{"compound": "hydroxylated α-cristobalite SiO₂(101) (single silanols, 4.9 OH/nm²)", "system": "band of the O-H stretch of hydrogen-bonded OH bonded to Si (one mode per cell) at the reacting site after the step Zn-O-H* + Hf(NMe2)4 → Zn-O-Hf(NMe2)3* + HNMe2 (earlier: ZnMe2 binds at O-H and loses Me as CH4, then H2O replaces the grafted group's Me with OH, releasing CH4), 1.6 nm² surface cell", "method": "r²SCAN+rVV10", "remark": "not checked against measurements; the product may have lower forms", "infrared intensity I⊥ (per cell, field perpendicular to the surface plane) [km/mol]": 820}